DFT results

crystal  space group  functional  result  observed
Ir3Os3Ta2  No. 194  DFT-r2SCAN  density 21.10 g cm⁻³; atomization energy per atom 8.15 eV/atom; N(E_F) 0.69 per eV per atom  -
FeNdSrO4  No. 63  r²SCAN+U  density 6.26 g cm⁻³; energy above the lowest-energy combination of other phases 18 meV/atom  -
C15 Co2Hf  -  DFT-PBE  density 12.06 g cm⁻³; energy above the lowest-energy combination of other phases -58 meV/atom; atomization energy per atom 5.85 eV/atom; N(E_F) 1.40 per eV per atom  -
NiKO2  No. 129  DFT-r2SCAN  density 3.85 g cm⁻³; atomization energy per atom 3.96 eV/atom  -
Ag2BiTeI3  Cm  r²SCAN+rVV10  density 6.19 g cm⁻³; energy above the lowest-energy combination of other phases 54 meV/atom; atomization energy per atom 2.53 eV/atom  -
GaO2H  No. 8  DFT-r2SCAN  density 5.31 g cm⁻³; energy above the lowest-energy combination of other phases 18 meV/atom; atomization energy per atom 4.42 eV/atom  GaO2H (orthorhombic, Pnma): density = 5.23 g/cm³ (298 K)
NH3S4Cl2  No. 2  r²SCAN+D4  density 1.96 g cm⁻³  -
Mo7V4K5O31  No. 38  DFT-r2SCAN  density 4.57 g cm⁻³; energy above the lowest-energy combination of other phases 75 meV/atom; atomization energy per atom 5.45 eV/atom; N(E_F) 0.12 per eV per atom  -
SmCoBi  F-43m  DFT-r2SCAN  density 9.67 g cm⁻³; energy above the lowest-energy combination of other phases 398 meV/atom; N(E_F) 0.91 per eV per atom  -
CuCsF5  No. 12  DFT-r2SCAN  density 3.84 g cm⁻³; energy above the lowest-energy combination of other phases 16 meV/atom; atomization energy per atom 3.17 eV/atom  -
Ho2O3  No. 12  DFT-r2SCAN  density 9.33 g cm⁻³; energy above the lowest-energy combination of other phases 32 meV/atom  Ho2O3 (cubic, Ia-3): density = 8.36 g/cm³
FeAgTl2F6  No. 225  DFT-r2SCAN  density 7.05 g cm⁻³; energy above the lowest-energy combination of other phases -19 meV/atom; atomization energy per atom 3.80 eV/atom  -
GeI2Br  No. 12  r²SCAN+D4  density 4.07 g cm⁻³; energy above the lowest-energy combination of other phases 6 meV/atom  -
Ir4TaHfB4  No. 1  DFT-r2SCAN  density 16.58 g cm⁻³; atomization energy per atom 7.40 eV/atom; N(E_F) 0.33 per eV per atom  -
IrLi8O6  No. 148  DFT-r2SCAN  density 4.57 g cm⁻³; energy above the lowest-energy combination of other phases 7 meV/atom; atomization energy per atom 4.26 eV/atom  -
YRh2B  Pnma  DFT-r2SCAN  density 8.76 g cm⁻³; energy above the lowest-energy combination of other phases 192 meV/atom; atomization energy per atom 5.92 eV/atom; N(E_F) 0.56 per eV per atom  -